Calculated properties

| Crystal | Symmetry | Case | Functional | Remark | Result |
|---|---|---|---|---|---|
| m-HfO$_2$ | - | Ru at an interstitial site (Ru$_{i}$), charge +1, spin 1/2, about Ci symmetry, nucleus: O with 4 Hf at 2.15 to 2.28 Å, 2.67 Å from the atom with the most spin, mean of 2 alike | HSE06 | the sign means little, as η is near 1 | C$_Q$(¹⁷O) 1.12 MHz; quadrupolar asymmetry parameter η$_Q$ 0.91 |
| one H atom on free-standing monolayer h-BN with a divacancy | - | at the transition state for passing through | r2SCAN+rVV10 | - | total magnetic moment 1 μB |
| gaseous GaMe(OMe)⁻ | - | anion of: methoxo(methyl)gallium | ωB97M-V//ωB97X-D3(BJ) | - | ground-state multiplicity 1 |
| Al_Zn-H complex near the a-Al$_2$O$_3$/a-InGaZn$_4$O$_7$ interface | - | 0.1 Å into the amorphous InGaZn4O7 from interface 1 | HSE06 | one site in one model | net spin moment, q = 0 0.00 μB |
| Cl/TaSi$_2$(10$\bar{1}$2) adlayer system with atomic Cl on the Si termination | - | 1.53 nm² cell | rev-vdW-DF2 | - | work function for an areal density of 0.7 adsorbates per nm² 4.86 eV; adsorbate Bader charge, averaged over the adlayer, at 0.7 adsorbates/nm² -0.70 e; work function for an areal density of 2.6 adsorbates per nm² 4.67 eV; adsorbate Bader charge, averaged over the adlayer, at 2.6 adsorbates/nm² -0.70 e; work function for an areal density of 3.9 adsorbates per nm² 4.86 eV; adsorbate Bader charge, averaged over the adlayer, at 3.9 adsorbates/nm² -0.70 e |
| tetragonal P42/nmc ZrO$_2$ | - | clamped to the polar phase's (111) plane at +1% biaxial strain, in its own lowest orientation | LDA | the same calculation in r2SCAN+rVV10 missed its lab check | relative energy (polar Pca2_1 film = 0) 13.7 meV per formula unit |
| Σ5 (210)[001] symmetric tilt grain boundary in fcc Cu | - | pulled along its normal at 0 K with the lateral lattice held, 30-site bicrystal 3.6 Å across at its narrowest with boundaries 12 Å apart, 520 eV cutoff, strain counted from the clean bicrystal's length, tension positive | PBEsol | - | normal component of stress at 0% extension 0.3 GPa; normal component of stress at 3% extension 5.4 GPa; normal component of stress at 6% extension 9.8 GPa; normal component of stress at 9% extension 13.4 GPa; normal component of stress at 12% extension 16.2 GPa; normal component of stress at 15% extension 18.5 GPa |
| hexagonal La$_2$O$_3$ | - | Ge replacing La (Ge$_{La}$) | HSE06 | - | distance between Ge and its nearest neighbor O in the +1 charge state 1.76 angstrom; off-centre displacement of the Ge atom at charge +1 0.77 angstrom; distance between Ge and its nearest neighbor O in the -1 charge state 1.97 angstrom; off-centre displacement of the Ge atom at charge -1 0.09 angstrom |
| H-terminated Si(110) (one H per surface Si atom) | - | etch step (*Si)(*SiH)SiF2 → the surface without it + SiF2(g) (SiF2 leaving; once the site has reacted with 1 HF), 1.25 nm² cell | HSE06-D3(BJ)//r2SCAN+rVV10 | its k-points omit Γ, so the gap may be too wide | computed HOMO–LUMO gap of the thin slab before the step, including surface states 2.49 eV; highest occupied level of the slab relative to the vacuum level before reaction -5.75 eV; vacuum-aligned LUMO level of the starting slab -3.26 eV; computed thin-slab bandgap (transition state, surface states included) 1.57 eV; computed band gap E$_g$ of the thin slab after reaction (surface states included, any gas-phase product removed) 2.29 eV; position of the slab's highest occupied electronic level after the step and loss of any gaseous product (vacuum level set to zero) -5.56 eV |
| dissociation of [BiCl(H₂O)₇]²⁺ into [BiCl(OH)(H₂O)₄]⁺, H⁺ and 2 H₂O in water | - | - | ωB97M-V/SMD//B3LYP-D4 with 12 explicit outer waters | this method missed its lab check; the method's mean absolute error on like measurements is 1.6 log units | pKa (25 °C) 2.2; Δ$_r$G⦵(25 °C) 12.3 kJ mol⁻¹ |
| slab model of the tetragonal Hf$_{0.5}$Zr$_{0.5}$O$_2$ (112) surface (P42/nmc, free-standing, 8 cation layers) | - | indexed on a 3.6 × 3.6 × 5.2 Å cell, Hf and Zr in alternate planes, with 1 HF taken up on each face per 37 Å² cell | r2SCAN+rVV10 | not checked against measurements; it may have no barrier to the lower form; sensitive to the arrangement of H; only metastable | (d_7,8 − d$_{bulk}$)/d$_{bulk}$ for cation planes numbered from the face with higher E$_{vac}$ -8.2 % |
| F_S adjacent to V_S in the same S plane, free-standing 2H-MoS$_2$ single layer | - | - | HSE06 | such sites, shapes and spins missed their lab check | N_↑ − N_↓ (q = +1) 0.0 μB; shortest F–Mo interatomic distance at charge +1 2.16 angstrom; Bader net charge on fluorine in charge state +1 -0.72 e; N_↑ − N_↓ (q = 0) 1 μB; shortest F–Mo interatomic distance at charge 0 2.19 angstrom; Bader net charge on fluorine in charge state 0 -0.73 e |
| gaseous NiCl2(C2H4)⁻ | - | doublet, anion of: dichloro(ethylene)nickel | ωB97X-D3(BJ) | - | central atom–ligand distance d(Ni–Cl) 2.254 angstrom; central atom–ligand distance d(Ni–C) 2.072 angstrom; C2H4-Ni-Cl angle 108 degrees; Cl–Ni–Cl interatomic angle 144 deg |
| zinc-blende GaAs | F-43m | O on As's site, charge -1, O relaxed off the site, no free-carrier scattering, 1e20 defects/cm³ | r2SCAN + T-matrix and Boltzmann transport | this method missed its lab check on dopants that give free carriers; the defect's scattering is probably a little low; rough, as a distortion around the defect is nearly unstable | lattice thermal conductivity reduction at 300 K 66 %; defect-induced thermal resistivity at 300 K 46 m K/kW |
| polar orthorhombic (Pca21) Hf$_{0.5}$Zr$_{0.5}$O$_2$ | - | (111) film at -3% biaxial strain, one quasi-random Hf16Zr16O64 cell, uniform polarization reversal with oxygen crossing the cation planes, through Pbcm | r2SCAN | not checked against measurements | ΔE$_{sw}$ (switching barrier) 130.1 meV per formula unit; spontaneous polarization P$_s$ (half the switched charge along c) 65.9 μC/cm² |
| O solute at an interstitial site of the Σ27 (1 $\bar{4}$ 1)/($\bar{1}$1 $\bar{4}$ 5) asymmetric boundary in fcc Rh, 35.4° | - | site ranked 75 of 146 from the most stable by a learned potential, 1.09 solute atoms per nm² | PBEsol | not checked against measurements | energy of segregation from the most favorable bulk Rh site (negative for exothermic segregation) -0.86 eV |
| YAG (Y3Al5O12) | Ia-3d | B on O's site | HSE06 | this charge state isn't settled | distance between B and its nearest neighbor O in the +5 charge state 1.45 angstrom; off-centre displacement of the B atom at charge +5 2.40 angstrom; distance between B and its nearest neighbor O in the +3 charge state 1.47 angstrom; off-centre displacement of the B atom at charge +3 1.61 angstrom; distance between B and its nearest neighbor O in the +2 charge state 1.52 angstrom; off-centre displacement of the B atom at charge +2 1.27 angstrom |
| the gas-phase dissociative electron attachment e⁻ + SeH(vinyl) → Se(vinyl)⁻ + H | - | - | B2GP-PLYP-D3(BJ)//ωB97X-D3(BJ) | not checked against measurements | 0 K thermochemical threshold energy 0.98 eV |
| amorphous indium gallium zinc oxide with an atomic ratio of In:Ga:Zn = 2:1:1 | - | O atom (neighbours Zn at 1.90 Å (which has 4 O), Zn at 1.96 Å (4 O), In at 2.15 Å (5 O), In at 2.51 Å (6 O); 2.7 Å from the defect) at an O vacancy holding one H (charge +1; as H on metal; the missing O was bonded to 3 In and 1 Zn; nearest metals In at 1.9 Å, In at 2.5 Å, Zn at 2.6 Å, In at 2.7 Å and In at 3.3 Å) | r2SCAN | such values missed their lab check; a learned potential made the glass; includes a lasting rearrangement of the glass | ¹⁷O C_Q -1.29 MHz; η$_Q$ 0.30 |
| third activated complex formed as water breaks the Si–N bond of Si(NHSiH$_3$)$_2$F-NHSiH$_3$ (a cluster mimicking silicon nitride) with the help of HF in an aqueous medium | - | 3 further explicit waters, etchant at 1 mol/L, associative path; at this point: Si-N breaks | ωB97M-V/SMD//B3LYP-D4 | - | Si(central)–N(leaving) Wiberg index 0.16; q$_{IAO}$(central Si) 1.84 e; IAO charge on the leaving N -0.99 e |
| amorphous InGaZnO$_4$ | - | O atom (bonded to 1 In and 2 Ga; 3.63 Å from the defect) at interstitial H (charge +1; as a hydroxyl; nearest metals Ga at 2.5 Å, In at 2.6 Å, In at 2.8 Å, Zn at 2.8 Å and Ga at 2.8 Å) | LAK on r2SCAN geometries | such values missed their lab check; a learned potential made the glass | ¹⁷O C_Q -4.22 MHz |
| adlayer of MeCp on Al/Sc-terminated Al3Sc(111) | - | 1.16 nm² cell | r2SCAN+rVV10//rev-vdW-DF2 | not checked against measurements; the surface itself rearranges | average formation energy per adsorbate with respect to CH$_4$ and H$_2$ gases, 3.4 adsorbates/nm² 6.25 eV |
| SrNi2Ge | P63/mmc | r2SCAN structure | HSE06 + Boltzmann transport with a constant mean free path | the same calculation in r2SCAN missed its lab check; so anisotropic that a polycrystal's value can lie far from the mean | Hall carrier concentration n$_H$ at 295 K (from the magnitude of the mean R$_H$) 8.59 ×10²² cm⁻³; Hall mobility per nanometre of carrier mean free path (T = 295 K) 0.676 cm²/(V s) |
| O replacing N in the TiN(001) / a-HfO$_2$ / TiN(001) stack with 5.2 O atoms per nm² in excess | - | in the electrode's outer plane at interface 1, at a site bonded to 1 Hf + 5 Ti, 8.6×10¹³ per cm² | HSE06 | one site in one model; not checked against measurements | formation energy at the Fermi energy of the electrode, using O$_2$ and N$_2$ molecules as chemical potential references -2.29 eV |